Simulation summary

Crystal & Symmetry & System & Method & Remark & net spin moment [μB per atom] & experiment \\
\hline
Mn2FeGa & F-43m & (110) surface, 4.0 Å film & BEEF-vdW & - & 2.10 & - \\
IrNiO$_{4}$ & - & (010) surface slab, approximately 12 Å in thickness, {110}-oriented in the parent tetragonal frame, sulfur in place of the outermost oxygen & r2SCAN & - & 0.24 & - \\
MoGaO$_{4}$(110) surface & I4$_{1}$md, No. 109 & 9.2 Å thin film & optB88-vdW & - & 0.14 & - \\
L12 MnPd$_{3}$(111) surface & - & 4.4 Å thin film & HSE06 & - & 1.28 & - \\
W$_{2}$MoVO$_{8}$(010) surface & Cmmm, No. 65 & 3.4 Å thin film & HSE06 & doubtful & 0.25 & - \\
L10 FeNi & P4/mmm & - & WC & - & 1.57 & Fe0.5Ni0.5 (alloy, Fm-3m): saturation moment per atom 1.56 μB (single crystal, 300 K, disordered, volume magnetization) \\
MoBr$_{2}$Cl$_{2}$ & C2/m, No. 12 & - & MS2 & - & 0.20 & - \\
FeMnPtPd$_{2}$Ni$_{3}$ & Pm, No. 6 & - & optB86b-vdW & - & 1.18 & - \\